Simulation summary

Compound & Space group & Case & Theory & μ(Ni) [Bohr magnetons] & μ(H) [Bohr magnetons] \\
\hline
cubic copper (Cu) & Fm-3m & substitutional-interstitial Ni-H pair (Ni on the Cu site), 108-site supercell, pair separation 3.14 Å, 3 common host neighbors, H coordinated by 6 Cu & DFT (r2SCAN) & 0.00 & 0.00 \\